First-principles data

[transition-state theory on r2SCAN+rVV10] W (110), bare, H2O adsorbed on a full inhibitor layer of octylphosphonic acid (bound by OctPO3H2 → PC8H18O3* + ½ H2; 5.4 per nm²), supercell area 1.48 nm², p_gas = 10 Pa (remark: this method missed its lab check on layers' densities and losses): base-10 logarithm of the equilibrium fractional coverage of the intact adsorbate at 250 °C, without reactions = -7.7
[transition-state theory on optB88-vdW//r2SCAN+rVV10] Cu (111), bare, dicarbonyl(cyclopentadienyl)(ethyl)ruthenium adsorbed on a full inhibitor layer of butanethiol (bound by BuSH → C4H9S* + ½ H2; 6.1 per nm²), less one molecule per cell,, supercell area 1.48 nm², p_gas = 10 Pa (remark: not checked against measurements; with estimated vibrations): base-10 logarithm of the equilibrium fractional coverage of the intact adsorbate at 250 °C, without reactions = -7.8
[transition-state theory on r2SCAN+rVV10] clean (100)-oriented TiN surface, Mo(CO)6 adsorbed on a full inhibitor layer of ethanol (bound by EtOH → C2H5O* + ½ H2; 6.7 per nm²), less one molecule per cell,, supercell area 1.78 nm², p_gas = 10 Pa (remark: not checked against measurements; with estimated vibrations): base-10 logarithm of the equilibrium fractional coverage of the intact adsorbate at 250 °C, without reactions = -7.9
[transition-state theory on r2SCAN+rVV10] amorphous Al2O3 with 7.2 OH per nm², H2 adsorbed on a full inhibitor layer of (dimethylamino)dimethyl(octyl)silane (bound by SiMe2(nOct)(NMe2) + H* → SiC10H23* + C2H7N; 2.7 per nm²), 1.11 nm² cell, gas at 10 Pa (remark: this method missed its lab check on layers' densities and losses; includes a surface proton's move; one patch of a glass that a learned potential made; the slab has a lower form): base-10 logarithm of the equilibrium fractional coverage of the intact adsorbate at 250 °C, without reactions = -8.3
[transition-state theory on r2SCAN+rVV10] amorphous HfO2 surface with an OH density of 6.7 nm⁻², (cyclopentadienyl)tris(dimethylamido)hafnium adsorbed on a full inhibitor layer of 1-hexyne (bound by BuCCH + OH* → C6H9* + H2O; 5.0 per nm²), supercell area 1.19 nm², p_gas = 10 Pa (remark: not checked against measurements; one patch of a glass that a learned potential made; with estimated vibrations): base-10 logarithm of the equilibrium fractional coverage of the intact adsorbate at 250 °C, without reactions = -8.3
[transition-state theory on optB88-vdW//r2SCAN+rVV10] β-Si3N4(0001) with Si-H and NH surface densities of 6.0 and 6.0 nm⁻², tetrakis(dimethylamido)hafnium adsorbed, supercell area 1.50 nm², p_gas = 10 Pa (remark: not checked against measurements): base-10 logarithm of the equilibrium fractional coverage of the intact adsorbate at 250 °C, without reactions = -8.5
[transition-state theory on optB88-vdW//r2SCAN+rVV10] clean NiSi(010) (Pnma setting, b the shortest axis), MoO2Cl2 adsorbed on a full inhibitor layer of aniline (bound by aniline → C6H6N* + H*; 2.7 per nm²), supercell area 1.13 nm², p_gas = 10 Pa (remark: not checked against measurements; the slab has a lower form; with estimated vibrations): base-10 logarithm of the equilibrium fractional coverage of the intact adsorbate at 400 °C, without reactions = 0.0
[transition-state theory on r2SCAN+rVV10] amorphous MoO3 with 4.1 OH/nm² (model of the native oxide on Mo), bis(ethylcyclopentadienyl)ruthenium adsorbed on a full inhibitor layer of butylphosphonic acid (bound by BuPO3H2 + OH* → PC4H10O3* + H2O; 3.4 per nm²), less one molecule per cell,, supercell area 1.46 nm², p_gas = 10 Pa (remark: not checked against measurements; may be too low, as electrons probably enter the slab's coarsely sampled conduction band; one patch of a glass that a learned potential made; the reference layer relaxed to a lower form; with estimated vibrations): base-10 logarithm of the equilibrium fractional coverage of the intact adsorbate at 250 °C, without reactions = -4.9
[transition-state theory on ωB97M-V//r2SCAN+rVV10] hydroxylated monoclinic ZrO2(-111), with 4.5 bridging OH per nm², carrying the product of O-H* + Ru(cymene)(chd) → O-Ru(cymene)(chd·H)*, H2 adsorbed, supercell area 1.33 nm², p_gas = 10 Pa (remark: not checked against measurements): base-10 logarithm of the equilibrium fractional coverage of the intact adsorbate at 250 °C, without reactions = -8.4
[transition-state theory on rev-vdW-DF2//r2SCAN+rVV10] amorphous SiO2 surface with an OH density of 4.1 nm⁻², tris(methylcyclopentadienyl)yttrium adsorbed on a full inhibitor layer of (dimethylamino)trimethylsilane (bound by SiMe3(NMe2) + H* → SiC3H9* + C2H7N; 2.8 per nm²), supercell area 1.45 nm², p_gas = 10 Pa (remark: not checked against measurements; one patch of a glass that a learned potential made; the slab has a lower form; with estimated vibrations): base-10 logarithm of the equilibrium fractional coverage of the intact adsorbate at 250 °C, without reactions = -8.6
[transition-state theory on optB88-vdW//r2SCAN+rVV10] wurtzite ZnO(0001) surface hydroxylated with 5.6 OH/nm² at bridging sites, MoO2Cl2 adsorbed on a full inhibitor layer of butanethiol (bound by BuSH + OH* → C4H9S* + H2O; 5.5 per nm²), less one molecule per cell,, supercell area 1.44 nm², p_gas = 10 Pa (remark: not checked against measurements; it binds more strongly between the inhibitors; rates may be too high at low temperature; the polar slab has an unscreened field; with estimated vibrations): base-10 logarithm of the equilibrium fractional coverage of the intact adsorbate at 400 °C, without reactions = -9.6
[transition-state theory on optB88-vdW//r2SCAN+rVV10] Si0.5Ge0.5(100)-(2×1), with one H on each dimer atom, MoF6 adsorbed, 1.22 nm² cell, gas at 10 Pa (remark: not checked against measurements; an electron probably moves on adsorption; one random arrangement of the alloy): base-10 logarithm of the equilibrium fractional coverage of the intact adsorbate at 250 °C, without reactions = -4.2
[transition-state theory on optB88-vdW//r2SCAN+rVV10] Mo (110), bare, Mo(CO)6 adsorbed on a full inhibitor layer of acetic acid (bound by AcOH → C2H3O* + O* + ½ H2; 3.9 per nm²), less one molecule per cell,, supercell area 1.54 nm², p_gas = 10 Pa (remark: not checked against measurements; with estimated vibrations): base-10 logarithm of the equilibrium fractional coverage of the intact adsorbate at 250 °C, without reactions = -4.9
[transition-state theory on optB88-vdW//r2SCAN+rVV10] Ru (0001), bare, tricarbonyl(trimethylenemethane)ruthenium adsorbed on a full inhibitor layer of 1,3-diisopropylimidazol-2-ylidene (bound by IiPr → C9H15N2* + ½ H2; 1.9 per nm²), less one molecule per cell,, supercell area 1.57 nm², p_gas = 10 Pa (remark: not checked against measurements; with estimated vibrations): base-10 logarithm of the equilibrium fractional coverage of the intact adsorbate at 250 °C, without reactions = 0.0
[transition-state theory on r2SCAN+rVV10] hexagonal La2O3(0001) surface with a hydroxyl density of 10.0 OH/nm², bis(ethylcyclopentadienyl)ruthenium adsorbed on a full inhibitor layer of aniline (bound by aniline + OH* → C6H6N* + H2O; 3.3 per nm²), supercell area 1.20 nm², p_gas = 10 Pa (remark: not checked against measurements; the slab has a lower form; the surface has many forms, and lower ones may exist; with estimated vibrations): base-10 logarithm of the equilibrium fractional coverage of the intact adsorbate at 250 °C, without reactions = -7.6
[transition-state theory on HSE06-D3(BJ)//r2SCAN+rVV10] hydroxylated rutile SnO2(110), with 4.7 terminal OH and 4.7 bridging OH per nm², tricarbonyl(trimethylenemethane)ruthenium adsorbed on a full inhibitor layer of (dimethylamino)trimethylsilane (bound by SiMe3(NMe2) + H* → SiC3H9* + C2H7N; 2.3 per nm²), less one molecule per cell,, 1.29 nm² cell, gas at 10 Pa (remark: not checked against measurements; sensitive to the slab's thickness; with estimated vibrations): base-10 logarithm of the equilibrium fractional coverage of the intact adsorbate at 250 °C, without reactions = -7.2
[transition-state theory on r2SCAN+rVV10] bare CoSi2(111), ending in a Si-Co-Si trilayer, tricarbonyl(trimethylenemethane)ruthenium adsorbed on a full inhibitor layer of aniline (bound by aniline → C6H6N* + H*; 3.6 per nm²), 1.10 nm² cell, gas at 10 Pa (remark: not checked against measurements; with estimated vibrations): base-10 logarithm of the equilibrium fractional coverage of the intact adsorbate at 250 °C, without reactions = -8.4